Simulation summary

Q: What does r2SCAN give for Hf3Pb2C2 (R-3m)?
A: The formation energy is -0.7 eV per atom.

Task: estimate the PBEsol result for orthorhombic Li4Ta3Mo4Re3N16 (Amm2, orthorhombic).
Answer: formation energy -0.9 eV per atom

Q: What does rev-vdW-DF2 give for monoclinic Co2ZnGa4Ge (Pm, monoclinic)?
A: The formation energy is -0.2 eV per atom.

Task: estimate the r2SCAN result for hexagonal SrLa2Al2TiO9 (P63/mmc, hexagonal).
Answer: formation energy -3.5 eV per atom

Q: What does r2SCAN give for monoclinic CuNbO3 (C2/m, monoclinic)?
A: The formation energy is -2.1 eV per atom.

Task: estimate the r²SCAN+rVV10 result for K2AlBrCl4 (Pbcm).
Answer: formation energy -2.0 eV per atom

Q: What does r2SCAN give for orthorhombic VCo2Ru (Cmcm, orthorhombic)?
A: The formation energy is -0.1 eV per atom.

Q: What does PBEsol give for monoclinic K2Na7Ti3AlAs8 (C2, monoclinic)?
A: The formation energy is -0.5 eV per atom.

Task: estimate the r2SCAN result for CaSn2O4 (Imma).
Answer: formation energy -2.1 eV per atom

Task: estimate the HSE06 result for tetragonal Ag2BeHfTe4 (P-42m, tetragonal).
Answer: formation energy -0.5 eV per atom

Q: What does r2SCAN give for Ca2Zr3O8 (C2/m)?
A: The formation energy is -3.6 eV per atom.

Q: What does r²SCANh give for monoclinic SrZn15SeS15 (Pc, monoclinic)?
A: The formation energy is -1.1 eV per atom.

Q: What does r2SCAN give for triclinic Mg5PtV12O36 (P-1, triclinic)?
A: The formation energy is -2.5 eV per atom.

Q: What does r2SCAN give for tetragonal Mg9Zn8Mn8O25 (I4/mmm, tetragonal)?
A: The formation energy is -2.1 eV per atom.

Q: What does r2SCAN give for cubic NbAl12 (Im-3, cubic)?
A: The formation energy is -0.1 eV per atom.

Task: estimate the r2SCAN result for NaLiAl2O4 (P2/m).
Answer: formation energy -2.8 eV per atom